fluorinated wurtzite ZnO(10-10), with 11.9 F per nm², O atom (bonded to C, and to 2 Zn of the surface) of intact adsorbed acetic acid, coverage 0.75 per nm² / PBEsol ΔSCF on r2SCAN+rVV10 geometries (remark: its lab check passed, but had no case like this; the surface is metastable, as it has a lower form) / core-level O 1s binding energy (from the vacuum level of the adsorbate-free surface, calibrated to one measured line) 538.68 eV / core-level O 1s binding-energy shift (relative to the substrate's own line) 1.49 eV
HfO2 (amorphous, 6.7 surface F per nm²), O atom (bonded to C, and to Hf of the surface; accepting an H bond from O) of intact adsorbed acetylacetone (enol), coverage 0.84 per nm² / HSE06 ΔSCF on r2SCAN+rVV10 geometries (remark: its lab check passed, but had no case like this; one small patch, and a learned potential made the glass; the surface is metastable, as it has a lower form) / core-level O 1s binding energy (from the vacuum level of the adsorbate-free surface, calibrated to one measured line) 538.40 eV / core-level O 1s binding-energy shift (relative to the substrate's own line) 2.77 eV